CuCo₂ (#139) by RPBE (remark: doubtful: it includes the strain energy of another functional's geometry) => enthalpy of formation 0.1 eV/atom
PdCuAgGe (#216) by PET-MAD-S 1.6 (machine-learned potential) => enthalpy of formation 0.0 eV/atom
CrWO₆, ultrathin sheet by SCAN (remark: doubtful: it includes the strain energy of another functional's geometry) => enthalpy of formation -1.8 eV/atom
Co₂Ca₂SiO₇ (#113) by PBE+U => enthalpy of formation -2.5 eV/atom
PtCo₃Si₄ (#146) by PET-OMat-S (machine-learned potential) => enthalpy of formation -0.5 eV/atom
InGa₃N₄ (#215) by PET-OMat-S (machine-learned potential) => enthalpy of formation -0.3 eV/atom
BiTh₂PTe₂ (#115) by SevenNet-0 (machine-learned potential) => enthalpy of formation -1.0 eV/atom
InLaMgO₄ (#107) by DFT-r2SCAN => enthalpy of formation -2.6 eV/atom